HgP2 [Pna21, #33]
functional: GGA-PBEsol
hole mass (harmonic mean over directions): 0.422 m_e
shear modulus (Hill average): 32.50 GPa
Young's modulus (Hill average): 83.73 GPa
Poisson's ratio (Hill average): 0.288
longitudinal speed of sound in a polycrystal: 4.116 km/s

Cu2NiO2 [R-3m, #166]
functional: r²SCAN
net moment: 0.33 μB/atom

In4GaAl3Sb8 [P-4m2]
functional: r²SCAN
remark: without LO-TO splitting
top optical phonon: 320 cm-1

CaScRh2 [P4/mmm]
functional: GGA-PBEsol
lowest optical phonon at the zone centre (negative if imaginary): 114.1 cm⁻¹
resistivity from phonons at 300 K (in the basal plane): 3.544 μΩ cm
resistivity from phonons at 300 K (along c): 3.990 μΩ cm
electron-phonon coupling constant λ: 0.104
electrons' mean free path at 300 K: 34.79 nm